First-principles data

## Ru3PdSi4 [Amm2], on the lattice of PdNi3Si4
LDA results
density of states N(E) averaged over approximately E_F ± 0.2 eV: 0.653 states/eV per atom

## titanium monoarsenide [Fm-3m]
LDA results
density of states N(E) averaged over approximately E_F ± 0.2 eV: 0.726 states/eV per atom
average Fermi velocity: 4.573 10⁵ m/s
G_Hill: 73.08 GPa
VRH-averaged elastic modulus E: 186.1 GPa
single-crystal elastic constant C11: 330.9 GPa
single-crystal elastic constant C12: 39.58 GPa

## PbMgCa2Ge2 [P-4m2], -1.2% biaxial strain in the (110) plane
r2SCAN results
remark: doubtful
density of states N(E) averaged over approximately E_F ± 0.2 eV: 0.171 states/eV per atom

## Pt2GeSi [P21/m]
PBEsol+SOC results
density of states N(E) averaged over approximately E_F ± 0.2 eV: 0.255 states/eV per atom

## PtRu5NbTa [Pmm2], -2% biaxial strain in the (001) plane
PBEsol results
density of states N(E) averaged over approximately E_F ± 0.2 eV: 0.956 states/eV per atom
elastic strain energy: 17.09 meV per atom
mean in-plane stress σ_∥ (positive = tensile): -9.098 GPa

## Ni4Sn3Si [Pm], +1.5% biaxial strain in the (010) plane
r2SCAN results
density of states N(E) averaged over approximately E_F ± 0.2 eV: 0.314 states/eV per atom
elastic strain energy: 2.434 meV per atom
mean in-plane stress σ_∥ (positive = tensile): 1.021 GPa

## AgZr3 [Pm-3m]
AM05 results
density of states N(E) averaged over approximately E_F ± 0.2 eV: 1.307 states/eV per atom
average Fermi velocity: 2.812 10⁵ m/s

## GaInNSb [Pmm2]
optB88-vdW results
density of states N(E) averaged over approximately E_F ± 0.2 eV: 0.280 states/eV per atom
average Fermi velocity: 7.476 10⁵ m/s

## α-titanium, +1.5% uniaxial strain along [1-100], other dimensions held
WC results
density of states N(E) averaged over approximately E_F ± 0.2 eV: 1.121 states/eV per atom

## famatinite Cu3SbS4, +3% biaxial strain in the (100) plane
PBEsol results
density of states N(E) averaged over approximately E_F ± 0.2 eV: 0.275 states/eV per atom
elastic strain energy: 8.074 meV per atom
mean in-plane stress σ_∥ (positive = tensile): 2.292 GPa

## Pt2ZrLi [Fm-3m], at 2 GPa
PBE results
density of states N(E) averaged over approximately E_F ± 0.2 eV: 0.482 states/eV per atom
average Fermi velocity: 7.375 10⁵ m/s

## ordered Hf0.6Zr0.4C [R-3m]
PBE results
density of states N(E) averaged over approximately E_F ± 0.2 eV: 0.146 states/eV per atom

## Cu3Al [Pmmn], +1% biaxial strain in the (010) plane
PBE results
density of states N(E) averaged over approximately E_F ± 0.2 eV: 0.330 states/eV per atom
elastic strain energy: 1.512 meV per atom
mean in-plane stress σ_∥ (positive = tensile): 2.308 GPa

## WCO [C2/m]
r2SCAN results
density of states N(E) averaged over approximately E_F ± 0.2 eV: 0.347 states/eV per atom

## CdSnS2 [P4mm]
r2SCAN results
remark: doubtful
density of states N(E) averaged over approximately E_F ± 0.2 eV: 0.064 states/eV per atom

## ZrHf4C2N3 [Imm2], +1% biaxial strain in the (001) plane, other dimensions held
TPSS results
density of states N(E) averaged over approximately E_F ± 0.2 eV: 0.269 states/eV per atom

## NiFeP2Br2 [Pm]
LDA results
density of states N(E) averaged over approximately E_F ± 0.2 eV: 0.526 states/eV per atom

## PtVTe4 [P2/m], -1.5% uniaxial strain along [001]
PBE+D3(BJ) results
density of states N(E) averaged over approximately E_F ± 0.2 eV: 0.610 states/eV per atom
degree of spin polarisation around E_F: 47.04 %
maximum local spin moment: 1.620 μB
elastic strain energy: 0.984 meV per atom
σ_uniaxial (tensile > 0): -0.689 GPa

## ilmenite FeTiO3 [R-3], +2.25% shear strain between [1-100] and [0001]
PBEsol results
density of states N(E) averaged over approximately E_F ± 0.2 eV: 0.397 states/eV per atom
degree of spin polarisation around E_F: -100 %
maximum local spin moment: 3.540 μB
elastic strain energy: 0.824 meV per atom
τ_shear: 1.158 GPa
observed: unstrained FeTiO3 (R-3): ordered moment = 4 μB (for Fe, approximate, neutron diffraction)

## WZrC2 [P-6m2]
PW91 results
density of states N(E) averaged over approximately E_F ± 0.2 eV: 0.642 states/eV per atom
average Fermi velocity: 3.052 10⁵ m/s

## Hf2GeO6 [I4/mmm]
PBEsol results
remark: doubtful
density of states N(E) averaged over approximately E_F ± 0.2 eV: 0.014 states/eV per atom

## Al2CuAg2 [Immm]
PBE results
density of states N(E) averaged over approximately E_F ± 0.2 eV: 0.294 states/eV per atom

## CaF2-type cobalt disilicide, +1% biaxial strain in the (001) plane
PBEsol results
density of states N(E) averaged over approximately E_F ± 0.2 eV: 0.344 states/eV per atom
average Fermi velocity: 7.436 10⁵ m/s
elastic strain energy: 1.789 meV per atom
mean in-plane stress σ_∥ (positive = tensile): 2.331 GPa

## HfCrC [P3m1], on the lattice of HfMoC
PBEsol results
density of states N(E) averaged over approximately E_F ± 0.2 eV: 0.923 states/eV per atom
average Fermi velocity: 1.985 10⁵ m/s
degree of spin polarisation around E_F: -34.87 %
maximum local spin moment: 1.179 μB
free-carrier plasma energy averaged over all directions: 3.161 eV
intraband plasma frequency ω_p (E ∥ ab): 3.396 eV

## Pb2MnCa [I-4m2]
LDA results
density of states N(E) averaged over approximately E_F ± 0.2 eV: 0.711 states/eV per atom
maximum local spin moment: 4.171 μB

## Au2CuInSn4 [P2/m]
optB86b-vdW results
density of states N(E) averaged over approximately E_F ± 0.2 eV: 0.427 states/eV per atom

## rocksalt vanadium(III) nitride
PBEsol results
density of states N(E) averaged over approximately E_F ± 0.2 eV: 0.800 states/eV per atom

## TiS2 [P-3m1]
SCAN results
density of states N(E) averaged over approximately E_F ± 0.2 eV: 0.097 states/eV per atom

## Sn8AuSb [C222], +1.5% biaxial strain in the (001) plane, other dimensions held
PBEsol results
density of states N(E) averaged over approximately E_F ± 0.2 eV: 0.475 states/eV per atom
elastic strain energy: 4.769 meV per atom
mean in-plane stress σ_∥ (positive = tensile): 1.681 GPa

## GaB3N2Sb2 [P3m1]
PBEsol results
density of states N(E) averaged over approximately E_F ± 0.2 eV: 0.171 states/eV per atom

## PtNi [P4/mmm], on the lattice of NiFe
PBEsol results
density of states N(E) averaged over approximately E_F ± 0.2 eV: 1.492 states/eV per atom
average Fermi velocity: 3.603 10⁵ m/s
G_Hill: 181.1 GPa
VRH-averaged elastic modulus E: 491.8 GPa
single-crystal elastic constant C11: 1087 GPa
single-crystal elastic constant C12: 323.0 GPa

## Fe2BiScO6 [R3], spins ferromagnetic
PBEsol results
density of states N(E) averaged over approximately E_F ± 0.2 eV: 0.511 states/eV per atom
degree of spin polarisation around E_F: -99.84 %
maximum local spin moment: 3.536 μB